Calculated properties

amorphous InGaZnO4 with a low mass density of 5.24 g cm⁻³, O atom (of a hydroxyl; neighbours In at 2.12 Å (which has 6 O), In at 2.22 Å (5 O); H at 0.974 Å; 0.97 Å from the defect) at interstitial H (charge -1; as a hydroxyl; nearest metals In at 2.4 Å, In at 2.5 Å, Zn at 2.6 Å, Zn at 2.8 Å and Ga at 3.1 Å) / HSE06 on r2SCAN geometries (remark: such values missed their lab check; a learned potential made the glass; metals trap two of the electrons, and in HSE06 such forms are almost never as stable as charge +1; includes a lasting rearrangement of the glass; the sign means little, as η is near 1) / ¹⁷O quadrupolar coupling constant C_Q 6.05 MHz / quadrupolar asymmetry parameter η_Q 0.71